Calculated properties

r2SCAN predicts that Ba2Ag2Zn15 (R-3m) has a reflectance at a wavelength of 450 nm of 71 %, a reflectance at a wavelength of 550 nm of 70 %, a reflectance at a wavelength of 633 nm of 69 % and a reflectance at a wavelength of 650 nm of 69 %.